First-principles data

1. non-crystalline In-Zn oxide of metal composition In:Zn = 1:3, O atom (of those within 4 Å) whose 1s level changes most at an O vacancy holding one H (charge -1; with two electrons trapped on metals): HSE06 ΔSCF on r2SCAN geometries (remark: not checked against measurements; a learned potential made the glass; most sites may ionize in a larger cell; some sites aren't minima in HSE06; some sites include a lasting rearrangement of the glass; most sites are probably less stable than at charge +1) 1σ scatter in ΔE_B(O 1s) over 27 sites 0.59 eV